{"compound": "bare (0001) surface of α-Al2O3", "system": "C atom (in C5HF6O2; bonded to 3 F and C; one of 2 alike) of reacted hexafluoroacetylacetone (enol) (split into C5HF6O2 (on Al) and H (on O)), areal coverage of 0.73 per square nanometer", "method": "r2SCAN ΔSCF on r2SCAN+rVV10 geometries", "remark": "its lab check passed, but had no case like this; other products may be lower; less sure, as electrons probably drifted into a level that the hole pulls down", "C 1s core ionization energy (relative to the vacuum level of the surface with no adsorbate, calibrated using one experimental peak) [eV]": 298.05}
{"compound": "bare RuAl(110) surface", "system": "C atom (bonded to H and 2 C, and to Ru of the surface; one of 2 alike) of intact adsorbed Pt(MeCp)Me3, areal coverage of 1.00 per square nanometer", "method": "PBEsol ΔSCF on r2SCAN+rVV10 geometries", "remark": "its lab check passed, but had no case like this; partly dissociated, with a bond stretched by over 18%; at best metastable, as a reacted form is lower", "carbon 1s electron binding energy below the Fermi level after calibration against a single experimental peak [eV]": 283.95}
{"compound": "bixbyite (Ia-3) In2O3 with a hydroxylated (111) face carrying bridging OH at an areal density of 3.4 nm⁻²", "system": "C atom (in C3H9Si; bonded to 3 H and Si; one of 3 alike) of the adsorbed product of the step O-H* + SiMe3(NMe2) → O-SiMe3* + HNMe2, areal coverage of 0.56 per square nanometer", "method": "HSE06 ΔSCF on r2SCAN+rVV10 geometries", "remark": "its lab check passed, but had no case like this; the product may have lower forms", "C 1s core ionization energy (relative to the vacuum level of the surface with no adsorbate, calibrated using one experimental peak) [eV]": 288.55}
{"compound": "clean monoclinic ZrO2(-111) surface", "system": "C atom (bonded to H, N and C; one of 2 alike) of intact adsorbed pyridine, areal coverage of 0.75 per square nanometer", "method": "r2SCAN ΔSCF on r2SCAN+rVV10 geometries", "remark": "its lab check passed, but had no case like this", "C 1s core ionization energy (relative to the vacuum level of the surface with no adsorbate, calibrated using one experimental peak) [eV]": 291.33}
{"compound": "SiO2 (amorphous, 4.1 surface OH per nm²)", "system": "C atom (in C6H20AlN3; bonded to 3 H and N; C-N 1.49 Å; one of 4 alike) of reacted Al(NMe2)3 (turned into C6H20AlN3 (with H2 from the slab, on O)), areal coverage of 0.69 per square nanometer", "method": "HSE06 ΔSCF on r2SCAN+rVV10 geometries", "remark": "its lab check passed, but had no case like this; one small patch, and a learned potential made the glass; the surface is metastable, as it has a lower form; other products may be lower", "C 1s core ionization energy (relative to the vacuum level of the surface with no adsorbate, calibrated using one experimental peak) [eV]": 291.91}
{"compound": "gaseous isocyanic acid (HNCO)", "system": "C atom (bonded to O and N), single molecule in vacuum", "method": "PBEsol ΔSCF on r2SCAN+rVV10 geometries", "C 1s photoelectron peak position on a vacuum-referenced binding-energy scale calibrated with one experimental line [eV]": 295.66, "C 1s chemical shift referenced to the carbon atom bonded to 4 H in the free CH4 molecule [eV]": 4.82}
{"compound": "gaseous acetaldehyde (MeCHO)", "system": "C atom (bonded to 3 H and C), isolated molecule", "method": "PBEsol ΔSCF on r2SCAN+rVV10 geometries", "C 1s photoelectron peak position on a vacuum-referenced binding-energy scale calibrated with one experimental line [eV]": 291.48, "C 1s chemical shift referenced to the carbon atom bonded to 4 H in the free CH4 molecule [eV]": 0.64}
{"compound": "O-covered Mo(110) (0.50 ML, threefold sites, 2×1)", "system": "C atom (bonded to 2 H and 2 C; 1.9 Å above the adsorbate-free surface's top heavy atom) of intact adsorbed 3-hexyne, areal coverage of 0.89 per square nanometer", "method": "RPBE ΔSCF on r2SCAN+rVV10 geometries", "remark": "its lab check passed, but had no case like this; a bond of the surface opens", "carbon 1s electron binding energy below the Fermi level after calibration against a single experimental peak [eV]": 284.40}